Calculated properties

According to HSE06, a near-interface Ga dangling bond backed by three N, SiO₂ on the polar faces of Al₀.₂₅Ga₀.₇₅N (0.6 Å into the Al0.25Ga0.75N from interface 1, the metal face, (0001), of Al0.25Ga0.75N against SiO2, total charge 0, reaction: among the atoms of Ga• + HF, a step that breaks F-H and forms Al-F and O-H) (remark: one path at one site in one model; a more direct path may be much lower; an end point may not be fully relaxed; more than one step, with one saddle converged; not checked against measurements) has an E_TS − E(DB⁰) − E(HF, gas) of -0.43 eV.